Simulation summary

Formula & Symmetry & Functional & Calculated min. direct gap (G0W0, incl. SOC) [eV] & Calculated G₀W₀+SOC gap difference E$_g$(direct) − E$_g$(fundamental) [eV] \\
\hline
CaGa$_2$P$_2$ & P6$_3$/mmc & G0W0@r²SCAN (with r²SCAN's spin-orbit coupling added) & 1.68 & 0.66 \\
AuGeAs & C2 & G0W0@r²SCAN (with r²SCAN's spin-orbit coupling added) & 0.77 & 0.28 \\
Sr2GaSbO6 & I4/m & G0W0@r²SCAN (with r²SCAN's spin-orbit coupling added) & 3.85 & 0.00 \\
ZnInAsSe & R3m & G0W0@r²SCAN (with r²SCAN's spin-orbit coupling added) & 1.04 & 0.00 \\
AlSbSe3 & Cmc21 & G0W0@r²SCAN (with r²SCAN's spin-orbit coupling added) & 2.31 & 0.16 \\
ZnAlAsSe & R3m & G0W0@r²SCAN (with r²SCAN's spin-orbit coupling added) & 2.75 & 0.00 \\
Sr$_2$SiS$_4$ & P2$_1$/m & G0W0@r²SCAN (with r²SCAN's spin-orbit coupling added) & 5.08 & 0.20 \\
Lu2PdO4 & P21/c & G0W0@r²SCAN (with r²SCAN's spin-orbit coupling added) & 3.42 & 0.00 \\
Bi$_4$O$_4$Se$_3$ & Amm2 & G0W0@r²SCAN (with r²SCAN's spin-orbit coupling added) & 1.00 & 0.11 \\
Ge$_2$SiSe$_6$ & I$\bar{4}$2d & G0W0@r²SCAN (with r²SCAN's spin-orbit coupling added) & 2.95 & 0.08 \\
Zn2Sn2SbP3 & C2 & G0W0@r²SCAN (with r²SCAN's spin-orbit coupling added) & 0.97 & 0.00 \\
Cs$_2$PtSe$_2$ & Immm & G0W0@r²SCAN (with r²SCAN's spin-orbit coupling added) & 2.78 & 0.45 \\
indium(III) sulfide & I4$_1$md & G0W0@r²SCAN (with r²SCAN's spin-orbit coupling added) & 3.41 & 0.00 \\
YBi$_2$TaO$_7$ & Imma & G0W0@r²SCAN (with r²SCAN's spin-orbit coupling added) & 3.12 & 0.15 \\